First-principles data

When tetragonal silicon disulfide in I-42d, No. 122 is calculated with r2SCAN, without spin-orbit coupling, over all directions, the average electron effective mass is 0.53 m0.
We ran HSE06 with spin-orbit coupling where it matters, over all directions on Ga3O3(PO4) in R3m and found that its average electron effective mass is 0.37 m0.
When SrTeO3 in P21/m is calculated with HSE06 with spin-orbit coupling where it matters, over all directions, the average electron effective mass is 1.62 m0.
We ran r2SCAN+rVV10, without spin-orbit coupling, over all directions on ordered Mg0.25Cd0.25Zn0.5Se in I-4, No. 82 and found that its average electron effective mass is 0.15 m0.
When the copper cadmium aluminum telluride CuCdAlTe3 in C2221, No. 20 is calculated with r2SCAN, without spin-orbit coupling, over all directions, the average electron effective mass is 0.13 m0.
When Ho3ScO6 in R-3 is calculated with r2SCAN, without spin-orbit coupling, over all directions, the average electron effective mass is 0.55 m0.
When half-Heusler ScNiSb in F-43m, No. 216 (carriers: electrons) is calculated with HSE06 with spin-orbit coupling where it matters, over all directions, the average electron effective mass is 0.60 m0.
We ran HSE06 with spin-orbit coupling where it matters, over all directions on BaNb2O6 (barium metaniobate) in Pmma, No. 51 and found that its average electron effective mass is 0.66 m0.
We ran HSE06 with spin-orbit coupling where it matters, over all directions on the zinc indium tin oxide ZnIn2SnO6 in Ibca, No. 73 (carriers: electrons) and found that its average electron effective mass is 0.24 m0.
When the magnesium vanadium nitride Mg2VN3 in Cmc21, No. 36 is calculated with r2SCAN, without spin-orbit coupling, over all directions, the average electron effective mass is 1.46 m0.
When ordered MgGe0.5Si0.5N2 in Pc, No. 7 is calculated with HSE06 with spin-orbit coupling where it matters, over all directions, the average electron effective mass is 0.32 m0.
We ran HSE06 with spin-orbit coupling where it matters, over all directions on ScGaN2 in Pna21 and found that its average electron effective mass is 1.11 m0.